Calculated properties

r2SCAN+D4 gives BiAuS2 (bismuth gold sulfide) (space group P3121, No. 152) a crystallographic density Dx of 7.88 g cm⁻³ and a decomposition energy (negative if stable) of 46 meV atom⁻¹.
PBE gives the La-Cd-Tl compound LaCdTl (space group P63mc, No. 186) a cell volume per atom of 29.0 Å³ per atom.